| crystal | space group | case | theory | result |
|---|---|---|---|---|
| Ag2CdGeTe4 | I-4 | - | DFT-r2SCAN | density 5.85 g cm⁻³; signed distance to the hull of all other phases (positive above) -5 meV/atom; E_coh per atom 2.69 eV atom⁻¹ |
| Sc50C25P | R-3m, rhombohedral | spin polarization neglected | DFT-r2SCAN | density 3.18 g cm⁻³; E_coh per atom 5.80 eV atom⁻¹; density of states at the Fermi level 0.663 per eV per atom |
| Cs3Hg4 | C2/m, monoclinic | - | r²SCAN+rVV10 | density 6.83 g cm⁻³; signed distance to the hull of all other phases (positive above) 5 meV/atom; E_coh per atom 1.01 eV atom⁻¹; density of states at the Fermi level 0.63 per eV per atom |
| Ca4RhZr4Ge7O28 | P1 | - | DFT-r2SCAN | density 4.42 g cm⁻³; signed distance to the hull of all other phases (positive above) 60 meV/atom; E_coh per atom 5.82 eV atom⁻¹ |
| La3Cu2In3 | C2/m, monoclinic | - | r²SCAN+rVV10 | density 7.25 g cm⁻³; signed distance to the hull of all other phases (positive above) 42 meV/atom; E_coh per atom 4.08 eV atom⁻¹; density of states at the Fermi level 0.82 per eV per atom |
| CaIn5O8 | P4332, cubic | - | DFT-r2SCAN | density 6.26 g cm⁻³; signed distance to the hull of all other phases (positive above) 70 meV/atom; E_coh per atom 4.57 eV atom⁻¹; density of states at the Fermi level 0.07 per eV per atom |
| ScIrSb | Pnma, orthorhombic | - | DFT-r2SCAN | density 10.24 g cm⁻³; signed distance to the hull of all other phases (positive above) 90 meV/atom; E_coh per atom 5.43 eV atom⁻¹; density of states at the Fermi level 0.42 per eV per atom |
| B2 YMg | - | - | r²SCAN+rVV10 | density 3.42 g cm⁻³; E_coh per atom 3.19 eV atom⁻¹; density of states at the Fermi level 1.199 per eV per atom |
| Zr4PdCu3 | Cm, monoclinic | - | DFT-r2SCAN | density 7.72 g cm⁻³; signed distance to the hull of all other phases (positive above) 30 meV/atom; E_coh per atom 5.09 eV atom⁻¹; density of states at the Fermi level 0.71 per eV per atom |
| NaLaOsH6 | F-43m | - | DFT-r2SCAN | density 6.05 g cm⁻³; signed distance to the hull of all other phases (positive above) -113 meV/atom; E_coh per atom 3.61 eV atom⁻¹ |
| PuPd2Si2 | I4/mmm, tetragonal | - | DFT-r2SCAN | density 9.87 g cm⁻³; signed distance to the hull of all other phases (positive above) -57 meV/atom; E_coh per atom 4.99 eV atom⁻¹; density of states at the Fermi level 0.85 per eV per atom |
| YCoSn | Pnma, orthorhombic | spin polarization neglected | r²SCAN+rVV10 | density 7.44 g cm⁻³; E_coh per atom 4.72 eV atom⁻¹; density of states at the Fermi level 0.622 per eV per atom |